Simulation summary

Calculations on Co2IrAl3 (space group P4/mmm) with DFT (PBEsol) yield a C$_{13}$ of 140.9 GPa, a C$_{33}$ of 354.5 GPa, a C$_{44}$ of 143.9 GPa, a largest atomic spin magnetic moment of 0.158 μ_B, a Poisson's ratio ν$_{H}$ in the Hill approximation of 0.258 and a longitudinal sound velocity v$_{l}$ (polycrystalline) of 6.421 km/s. Calculations on VSnS$_{2}$Te$_{2}$ (space group P3m1) with rVV10 yield a C$_{13}$ of 16.34 GPa, a C$_{33}$ of 38.14 GPa, a C$_{44}$ of 9.96 GPa, a largest atomic spin magnetic moment of 1.237 μ_B and a Poisson's ratio ν$_{H}$ in the Hill approximation of 0.298. Calculations on Zr$_{2}$CO (space group R$\bar{3}$m) with DFT (PBEsol) yield a C$_{13}$ of 144.0 GPa, a C$_{33}$ of 328.5 GPa, a C$_{44}$ of 137.4 GPa, a Poisson's ratio ν$_{H}$ in the Hill approximation of 0.262, a longitudinal sound velocity v$_{l}$ (polycrystalline) of 7.329 km/s and a transverse acoustic velocity v$_{T}$ in polycrystalline form of 4.163 km/s. Calculations on InAlO$_{3}$ (space group R$\bar{3}$) with DFT (PBEsol) yield a C$_{13}$ of 117.0 GPa, a C$_{33}$ of 317.4 GPa, a C$_{44}$ of 81.79 GPa, a Poisson's ratio ν$_{H}$ in the Hill approximation of 0.301, a longitudinal sound velocity v$_{l}$ (polycrystalline) of 7.323 km/s and a transverse acoustic velocity v$_{T}$ in polycrystalline form of 3.908 km/s. With HSE06 hybrid DFT, we obtain for TiCu$_{2}$Ge (space group P4/mmm) a C$_{13}$ of 87.04 GPa, a C$_{33}$ of 160.5 GPa, a C$_{44}$ of 64.34 GPa, a Poisson's ratio ν$_{H}$ in the Hill approximation of 0.311, a longitudinal sound velocity v$_{l}$ (polycrystalline) of 5.269 km/s and a transverse acoustic velocity v$_{T}$ in polycrystalline form of 2.761 km/s. With DFT (PBEsol), we obtain for BeZnTe$_{2}$ (space group I$\bar{4}$2d) a C$_{13}$ of 40.59 GPa, a C$_{33}$ of 82.29 GPa, a C$_{44}$ of 40.15 GPa, a Poisson's ratio ν$_{H}$ in the Hill approximation of 0.261, a longitudinal sound velocity v$_{l}$ (polycrystalline) of 4.192 km/s and a transverse acoustic velocity v$_{T}$ in polycrystalline form of 2.386 km/s. With DFT (PBEsol), we obtain for Y$_{3}$Fe$_{2}$Hg (space group P4/mmm) (remark: not the ground state) a C$_{13}$ of 56.43 GPa, a C$_{33}$ of 106.5 GPa, a C$_{44}$ of 25.95 GPa, a largest atomic spin magnetic moment of 1.792 μ_B, a Poisson's ratio ν$_{H}$ in the Hill approximation of 0.328 and a longitudinal sound velocity v$_{l}$ (polycrystalline) of 3.670 km/s. With DFT (PBEsol), we obtain for ScRhZn$_{2}$ (space group I4/mmm) a C$_{13}$ of 110.0 GPa, a C$_{33}$ of 159.9 GPa, a C$_{44}$ of 85.92 GPa, a polarization-averaged intraband plasma energy of 5.279 eV, a Drude ħω_p (ab-plane component) of 5.670 eV and a c-axis Drude plasma frequency of 4.395 eV. Calculations on FeZnSn2O6 (space group R3) with DFT (PBEsol) yield a C$_{13}$ of 108.1 GPa, a C$_{33}$ of 205.7 GPa, a C$_{44}$ of 33.57 GPa, a largest atomic spin magnetic moment of 3.521 μ_B, a Poisson's ratio ν$_{H}$ in the Hill approximation of 0.369 and a longitudinal sound velocity v$_{l}$ (polycrystalline) of 5.875 km/s. Calculations on W$_{2}$RuPt (space group I4/mmm) with DFT (PBEsol) yield a C$_{13}$ of 218.0 GPa, a C$_{33}$ of 569.2 GPa, a C$_{44}$ of 220.1 GPa, a polarization-averaged intraband plasma energy of 6.499 eV, a Drude ħω_p (ab-plane component) of 6.759 eV and a c-axis Drude plasma frequency of 5.945 eV. With rVV10, we obtain for VHfS4 (space group P-6m2) a C$_{13}$ of 11.97 GPa, a C$_{33}$ of 42.04 GPa, a C$_{44}$ of 5.59 GPa, a largest atomic spin magnetic moment of 0.914 μ_B and a Poisson's ratio ν$_{H}$ in the Hill approximation of 0.301. With DFT (PBEsol), we obtain for Hf$_{2}$MoPd (space group P4/mmm) a C$_{13}$ of 116.9 GPa, a C$_{33}$ of 258.1 GPa, a C$_{44}$ of 61.70 GPa, a Poisson's ratio ν$_{H}$ in the Hill approximation of 0.330, a longitudinal sound velocity v$_{l}$ (polycrystalline) of 4.413 km/s and a transverse acoustic velocity v$_{T}$ in polycrystalline form of 2.221 km/s. With DFT (PBEsol), we obtain for Sc$_{2}$NiIn (space group P4/mmm) a C$_{13}$ of 77.59 GPa, a C$_{33}$ of 116.8 GPa, a C$_{44}$ of 55.13 GPa, a Poisson's ratio ν$_{H}$ in the Hill approximation of 0.299, a longitudinal sound velocity v$_{l}$ (polycrystalline) of 5.034 km/s and a transverse acoustic velocity v$_{T}$ in polycrystalline form of 2.696 km/s. With DFT (PBEsol), we obtain for Sr2CuAl (space group R3m) a C$_{13}$ of 13.17 GPa, a C$_{33}$ of 22.37 GPa, a C$_{44}$ of 5.47 GPa, a Poisson's ratio ν$_{H}$ in the Hill approximation of 0.346, a longitudinal sound velocity v$_{l}$ (polycrystalline) of 2.988 km/s and a transverse acoustic velocity v$_{T}$ in polycrystalline form of 1.448 km/s. Calculations on ordered Mg$_{0.25}$Cd$_{0.25}$Zn$_{0.5}$Se (space group I$\bar{4}$2m) with DFT (PBEsol) yield a C$_{13}$ of 48.37 GPa, a C$_{33}$ of 77.04 GPa, a C$_{44}$ of 27.51 GPa, a Poisson's ratio ν$_{H}$ in the Hill approximation of 0.339, a longitudinal sound velocity v$_{l}$ (polycrystalline) of 4.125 km/s and a transverse acoustic velocity v$_{T}$ in polycrystalline form of 2.035 km/s. Calculations on MgP$_{2}$O$_{6}$ (magnesium metaphosphate) (space group P$\bar{3}$1m) with DFT (PBEsol) yield a C$_{13}$ of 54.33 GPa, a C$_{33}$ of 234.0 GPa, a C$_{44}$ of 71.10 GPa, a Poisson's ratio ν$_{H}$ in the Hill approximation of 0.233, a longitudinal sound velocity v$_{l}$ (polycrystalline) of 9.270 km/s and a transverse acoustic velocity v$_{T}$ in polycrystalline form of 5.469 km/s.